{"compound": "orthorhombic SrO₃", "space_group": "#41", "system": "pressurized to 5 GPa", "method": "HSE06+BSE", "binding energy of the first direct exciton [eV]": 2.274}